Calculated properties

compound, space group, theory, average Bader volume per Ag atom [Å³], average Bader volume per Ba atom [Å³], average Bader volume per Ga atom [Å³], average Bader volume per S atom [Å³]
barium silver gallium sulfide Ba₂AgGaS₄, P2₁/c, r2SCAN+rVV10, 21.6, 26.2, 12.4, 29.3